DFT results

At the LDA level, ZrMo3Ge2 [I4mm, no. 107] shows a near-Fermi-level density of states (DOS, window half-width ≈ 0.2 eV) of 0.553 states/eV per atom. At the PET-OMat-S (machine-learned potential) level, PdGe2 [Pnnm] (remark: without LO-TO splitting) shows a top zone-centre optical mode of 221 cm-1. According to r2SCAN, CdSnS3 [Pnma, no. 62] has an E_form of -0.5 eV/atom. At the r2SCAN level, Ge13C [I-4m2, no. 119] (+1% biaxial strain in the (001) plane) shows a lowest zone-centre optic mode frequency (negative when imaginary) of 52.34 cm-1.